Calculated properties

## O vacancy with 2 Al occupying the place of 2 neighboring Hf in the interfacial region of amorphous HfO₂ on amorphous In₂O₃, 0.0 Å into the amorphous HfO2 from interface 1
TASK results
remark: one site in one model; a metastable level in HSE06; the same calculation in HSE06 missed its lab check
thermodynamic transition level ε(+2/+1) relative to the valence band maximum of amorphous In₂O₃: 0.83 eV